Computed values

Compound; System; Method; Remark; Transition-state energy (relative to the separated reactants) [eV]; Shift of the transition-state energy by the inhibitor (inhibited less uninhibited surface, each at its best site) [eV]
a-InGaZnO4 (6.9 OH/nm²); "reaction HfCl4 → HfCl3* + Cl* at a full inhibitor layer of butanethiol (bound by BuSH + OH* → C4H9S* + H2O; 5.2 per nm²), less one molecule per cell,, 1.16 nm² cell"; optB88-vdW//r²SCAN+rVV10; "not checked against measurements; from a constrained structure, not a true saddle; one patch of a glass that a learned potential made; the slab has a lower form; the top may be a constrained point on the way into the layer"; -0.45; 1.24